The F(C)–As(Si) center in 4H-silicon carbide [P63mc, no. 186] (4H polytype, charge +1, spin 1/2, on the hexagonal site of Si and the quasi-cubic site of C, about C1 symmetry, nucleus: C with 4 Si at 1.87 to 1.89 Å, 4.62 Å from the atom with the most spin) was studied in HSE06, where its A_iso(¹³C) equals 21.5 MHz, its axial component b of the carbon-13 hyperfine tensor (A∥ = a + 2b) equals 1.07 MHz, its site spin magnetisation (Voronoi-cell integration) equals 0.013 electrons, its s-orbital spin population in the atom's PAW sphere equals 0.003 electrons and its atomic p spin population ρp (PAW sphere) equals 0.005 electrons.
Within r2SCAN on HSE06 geometries, Nb on C's site in C [Fd-3m] (charge -1, spin 1, about Td symmetry, nucleus: C with 4 C at 1.53 to 1.55 Å, 4.38 Å from the atom with the most spin, mean of 12 alike) (remark: in a test radical the isotropic part was over 25% off the all-electron value) is found to have an A_iso(¹³C) of 2.59 MHz and an axial component b of the carbon-13 hyperfine tensor (A∥ = a + 2b) of 0.22 MHz.